First-principles data

bare, unpassivated (1̄11) surface of the monoclinic polymorph of ZrO₂, W atom (in Cl5W; bonded to 5 Cl, and to O of the surface) of reacted WCl6 (split into Cl5W (on O and Zr) and Cl (on Zr)), adsorbed at an areal density of 0.75/nm²
functional: PBEsol ΔSCF on r2SCAN+rVV10 geometries
remark: its lab check passed, but had no case like this; its calibration, in a metal, may not carry over; other products may be lower; less sure, as electrons probably drifted into a level that the hole pulls down; functionals disagree widely; less sure for a transition metal in a compound
W 4f7/2 core-level binding energy (CLBE, from the surface's pre-adsorption vacuum level, aligned to one measured peak): 40.73 eV

bare W(110), surface W atom (bonded to 10 W, and to C and Al of the adsorbate; 0.1 Å above the adsorbate-free surface's top heavy atom) beside intact adsorbed AlMe2Cl, coverage 0.88 per nm²
functional: PBEsol ΔSCF on r2SCAN+rVV10 geometries
remark: its lab check passed, but had no case like this; at best metastable, as a reacted form is lower
W 4f7/2 binding energy (referenced to the Fermi level, calibrated to one measured line): 31.32 eV
W 4f7/2 binding energy shift relative to the substrate peak: -0.07 eV